First-principles data

| Formula | Symmetry | System | Theory | Remark | Result |
|---|---|---|---|---|---|
| gas-phase reaction TaO(NH2)3 → TaO(NH2)2 + NH2 | - | - | ωB97M-V//PBE0-D3(BJ) | not checked against measurements; a structure keeps a stray imaginary mode | bond dissociation enthalpy at 298 K 428.2 kJ/mol; reaction Gibbs energy, Δ_rG, at T = 298 K and p = 1 bar 380 kJ/mol; reaction Gibbs energy, Δ_rG, at T = 500 K and p = 1 bar 349 kJ/mol; reaction Gibbs energy, Δ_rG, at T = 700 K and p = 1 bar 318 kJ/mol |
| N(CH3)2_ad → CH3NCH2_ad + H_ad on TiSi2(021) (C49 phase, Si termination, axes b > c > a) | - | - | RPBE//rev-vdW-DF2 | not checked against measurements | reaction energy at infinite separation of the adsorbed species 0.43 eV |
| SnO2 (P42/mnm) doped on the O site at an atomic ratio Se/(Se+O) of 2.08% (1.1×10²¹ cm⁻³) | - | periodic array of neutral dopants, at the undoped r2SCAN lattice, site symmetry m, no spin-orbit coupling | DFT-r2SCAN | not checked against measurements; another form is close in energy, and other methods may prefer it | VBM energy of the doped crystal relative to the pristine VBM, after alignment at the host cores -0.085 eV; unfolded spectral weight of the valence band maximum 84 %; Se-projected weight of the valence-band edge 1.8 %; dopant-induced CB edge shift (host-core reference) 0.124 eV; retained spectral weight at the conduction band minimum (CBM) 95 %; fraction of the conduction band edge state on selenium 2.5 % |
| CH3Cl adsorbed on TiN(100) exposing both N and Ti atoms | - | - | rev-vdW-DF2 | - | zero-point energy change on adsorption (ΔZPE) 0.03 eV; net QTAIM charge on the adsorbate -0.03 e; adsorption-induced work function shift Δφ for a surface area of 1.07 nm² per adsorbate -0.36 eV; harmonic ν_max of the adsorbate 3079 cm^-1 |
| HfO2:(Ca,Nb) in the polar Pca2₁ phase, on 3.12% and 6.25% of cation sites respectively | - | at zero stress, single quasirandom Hf29Nb2CaO64 supercell without domain walls, tensor axes: 1 long axis, 3 along P (P = 0 in fluorite) | DFT-HSE06 | not checked against measurements | d33 -1.5 pm/V; d31 -4.9 pm/V; d32 -1.6 pm/V; d15 -3.6 pm/V; d24 6.4 pm/V; d33,f (clamped film, along c) -3.20 pm/V |
| clean (100)-oriented ZrN surface | - | surface N atom (bonded to 5 Zr; level with the surface's top heavy atom; one of 13 alike) | r²SCAN ΔSCF on r²SCAN+rVV10 geometries | its lab check passed, but had no case like this | N 1s BE (vs. E_F, one-point calibration to experiment) 396.90 eV; N 1s core-level shift with respect to the substrate line -0.40 eV; N 1s CLS in the initial-state approximation, relative to the substrate peak -0.26 eV; screening component of the substrate-referenced nitrogen 1s binding-energy shift -0.14 eV |
| an isolated pair of neutral Te and Bi atoms | - | lowest electronic state found, classical scattering by the repulsive part of the potential, by centre-of-mass energy | scalar-relativistic ωB97M-V | not checked against measurements | transport cross section at 100 eV 6.25 Å²; transport cross section at 300 eV 4.08 Å²; transport cross section at 1000 eV 2.38 Å²; transport cross section at 3000 eV 1.32 Å² |
| gallium arsenide GaAs | No. 216 | PKA on the As sublattice, primary knock-on atom with 4 bonds to Ga, given 27.1 eV of kinetic energy roughly 3° from [110], 33° from head-on with a bonded neighbor, aimed 0.2 Å wide of the As atom 4.0 Å ahead, one 144-atom simulation at 0 K | PBEsol on r²SCAN geometries | not checked against measurements | E_stored (relaxed defect configuration) 7.11 eV |
| gas-phase dissociative ionization e⁻ + SiMe2(nPr) → SiMe(nPr) + CH3⁺ + 2 e⁻ | - | - | CCSD(T)//ωB97X-D3(BJ) | not checked against measurements | thermodynamic energy threshold E_thr at 0 K 12.44 eV |
| the gas-phase dissociation SbH2F → SbHF + H | - | - | ωB97M-V//ωB97X-D3(BJ) | not checked against measurements | bond dissociation energy at 0 K 2.72 eV |
| the reaction CH3CH2CH2CH3* → CH3CH2CH2CH2* + H* on Si-terminated tetragonal WSi2(112) | - | - | r²SCAN+rVV10//rev-vdW-DF2 | not checked against measurements | reaction energy at infinite separation of the adsorbed species -1.05 eV |
| gaseous CoFCl | - | name: chlorofluorocobalt | CCSD(T)//ωB97X-D3(BJ) | not checked against measurements; spin-contaminated | electron affinity at the fixed neutral geometry 2.25 eV; adiabatic electron affinity 2.26 eV; vertical electron detachment energy of the anion 2.36 eV |
| Si(100) 2×1 with both atoms of every dimer bearing one Cl | - | etch step (*Si)2(*SiCl)SiCl + Cl(g) → (*Si)2SiCl2 + *SiCl• (Cl• breaking the Si-Si dimer bond), in-plane supercell area: 1.18 nm2 | HSE06-D3(BJ)//r²SCAN+rVV10 with a CCSD(T) cluster correction | not checked against measurements; without the halogen atom's spin-orbit coupling | pre-reaction adsorption energy, negative for a bound state -0.07 eV; reaction energy relative to the separated reactants -1.40 eV |
| methylated a-SiO2 representing SiOCH, with surface densities of 2.8 nm⁻² for Si-CH3 and 1.4 nm⁻² for OH | - | reaction O-H* + Ru(EtCp)(dmpd) → O-Ru(EtCp)* + Hdmpd (Ru(EtCp)(dmpd) = (2,4-dimethylpentadienyl)(ethylcyclopentadienyl)ruthenium), 1.45 nm² periodic slab model | r²SCAN+rVV10 | one patch of a glass that a learned potential made; the slab may have a lower form | d(Ru–O) of the new bond in the product 1.93 Å |
| cesium–osmium neutral-atom pair in isolation | - | head-on impact, CM-frame energies, lowest electronic state obtained | scalar-relativistic r²SCAN | not checked against measurements | internuclear separation at closest approach for E = 300 eV 1.021 Å; internuclear separation at closest approach for E = 1000 eV 0.765 Å; internuclear separation at closest approach for E = 3000 eV 0.564 Å |
| non-crystalline In–Ga–Zn oxide with [In]:[Ga]:[Zn] = 3:1:2 | - | Zn atom (bonded to 4 O; 2.60 Å from the defect) at an O vacancy holding one H (charge +1; as H on metal; the missing O was bonded to 2 In and 2 Zn; nearest metals Zn at 1.8 Å, In at 2.1 Å, In at 2.5 Å, Zn at 2.6 Å and In at 3.1 Å) | LAK on r²SCAN geometries | such values missed their lab check; a learned potential made the glass | electric quadrupole interaction constant C_Q(⁶⁷Zn) 22.0 MHz |
| NH3-mediated Si–O bond hydrolysis in Si(OSiH3)2F–OSiH3 (SiO2 cluster model) in water | - | 3 additional explicit water molecules, 1 M etchant, associative pathway, not the lowest path found | LC-ωPBE-D3(BJ)/SMD//B3LYP-D4 | this method missed its lab check | activation free energy at 25 °C (largest rise from the reactants or any earlier minimum) 59.7 kJ/mol |
| HO2⁻ binding to [Ru(H2O)6]³⁺ in water (giving [Ru(HO2)(H2O)5]²⁺ + H2O) | - | ligand, in any protonation state: peroxide | ωB97M-V/C-PCM//B3LYP-D4 with no outer waters | the same calculation in ωB97M-V/SMD missed its lab check | log₁₀ K_bind (25 °C) 42.7 |
| (O2)_i in low-density a-InGaZnO4 (ρ = 5.24 g cm⁻³) | - | void-adjacent site whose q = 0 configuration is triplet O2 with neither O metal-bound | DD-PBE0 | a learned potential made the glass; not checked against measurements, and a related check on crystals missed; one site in one model | effective correlation energy U_eff 0.08 eV |
| reaction B(GeH3)Cl2(g) + e⁻ → BCl2(g) + GeH3⁺(g) + 2e⁻ | - | - | ωB97M-V//ωB97X-D3(BJ) | not checked against measurements | thermodynamic energy threshold E_thr at 0 K 11.39 eV |
| Al2O3 glass | - | one He atom, energetically preferred site in one glass model, centered 2.59 Å from the nearest atom of the unperturbed network, closest approach He–O at 2.63 Å | PBE0-D3(BJ) on r²SCAN+rVV10 geometries | not checked against measurements; a learned potential made the glass | solution energy E_sol (gas-phase reference, negative = bound) 0.05 eV |
| H3PO4-assisted hydrolysis of the Si–O bond in Si(CH3)2(OH)-OSi(OH)3 (a low-k organosilicate cluster model) in aqueous solution | - | 3 additional explicit H₂O, etchant at 1 mol L⁻¹, alternative pathway (direct, no adduct) rather than the lowest found | LC-ωPBE-D3(BJ)/SMD//B3LYP-D4 | this method missed its lab check | activation free energy at 25 °C (largest rise from the reactants or any earlier minimum) 109.0 kJ/mol |
| non-crystalline In-Zn oxide of metal composition In:Zn = 5:1 | - | O atom (bonded to 4 In; 2.96 Å from the defect) at an O vacancy holding two H (charge 0; as two H on metals; the missing O was bonded to 4 In and 1 Zn; nearest metals Zn at 1.7 Å, In at 2.4 Å, In at 2.6 Å, In at 2.7 Å and In at 2.7 Å) | DFT-r2SCAN | not checked against measurements; a learned potential made the glass; with the core hole its sign may differ | initial-state O 1s core-level binding energy shift relative to the O average in the defect-free film 0.36 eV; O 1s BE shift (initial state only, same atom, defective minus pristine) 0.03 eV |
| H elimination from cyclo[CH2CH2CHCHCH]* on Cu(111) to give CpH* + H* | - | - | optB88-vdW//rev-vdW-DF2 | not checked against measurements | reaction energy at infinite separation of the adsorbed species 0.16 eV |
| C | No. 227 | 30-degree Shockley partial, Burgers vector 1/6⟨112⟩, line along ⟨110⟩, glide plane (111), core structure: glide set, with its core atoms paired along the line, dipole array with cores 11 Å apart | DFT-r2SCAN | not checked against measurements | shortest C-C bond length at the dislocation core 1.47 Å; longest C–C bond length in the core 1.71 Å |
| the reaction cyclo[CH(O)CHCHCHCH]* + O* → cyclo[CCHCH(O)CHCH]* + OH* on Ru(10-11) | - | - | harmonic transition-state theory on optB88-vdW//rev-vdW-DF2 | the same calculation in rev-vdW-DF2 missed its lab check on barriers | lg(k_f/s⁻¹) at 200 °C, site-normalised, unit coverages -3.0; lg(k_f/s⁻¹) at 300 °C, site-normalised, unit coverages -0.2; lg(k_f/s⁻¹) at 400 °C, site-normalised, unit coverages 1.8; log10 of the reverse reaction rate per site in s⁻¹ at unit coverages and 300 °C 4.6 |
| clean Ir(111) | - | Si atom (in C2H6NSi; bonded to N, and to 3 Ir of the surface) of reacted SiH3(NMe2) (split into C2H6NSi (on Ir) and 3 × H (on Ir)), adsorbed at a surface density of 0.98 × 10¹⁴ per cm² | PBEsol ΔSCF on r²SCAN+rVV10 geometries | its lab check passed, but had no case like this; other products may be lower | Si 2p3/2 BE (vs. E_F, one-point calibration to experiment) 100.10 eV |
| bare W(110) | - | reaction Mo(PhEt)2 → C16H19Mo* + H* (by C-H scission; Mo(PhEt)2 = bis(ethylbenzene)molybdenum) at a full inhibitor layer of butylphosphonic acid (bound by BuPO3H2 → PC4H10O3* + ½ H2; 5.4 per nm²), less one molecule per cell,, 1.48 nm² cell | rev-vdW-DF2//r²SCAN+rVV10 | not checked against measurements; the reference layer relaxed to a lower form | ΔE_r for forming the adsorbed products from the non-interacting reactants 1.71 eV |
| protolytic elimination of HBr from TaBr5 + HCl to form TaBr4Cl in the gas phase | - | - | ωB97X-D3(BJ) | - | activation entropy at 298 K and 1 bar relative to the separated reactants on the singlet surface -143.0 J/(mol K); ΔZPE‡ (singlet, relative to separated reactants) -3.5 kJ/mol |
| NiAl intermetallic | No. 221 | (210) surface plane, outer planes as cut: Al/Ni/Al/Ni at depths of 0.0/0.6/1.3/1.9 Å | r²SCAN+rVV10//rev-vdW-DF2 | not checked against measurements | surface energy γ (at mid-range chemical potentials) 2.23 J/m2 |
| wurtzite AlN with Be on 25% of the cation sites and Ti on 25% of the cation sites | - | stress-free, one quasi-random Al24Be12Ti12N48 cell | DFT-r2SCAN | the same calculation in r2SCAN+rVV10 missed its lab check | ordinary component of the high-frequency dielectric tensor, E ⊥ c 5.51; ε_∞ parallel to c 5.87 |
| CO on the (0001) surface of θ-TaN with a full NH layer in the positions of the next N | - | not dissociated, surface concentration 1.12E14 cm-2 | RPBE | an idealized termination; a bond of the surface opens | shortest C-N bond length between adsorbate and surface 1.23 Å |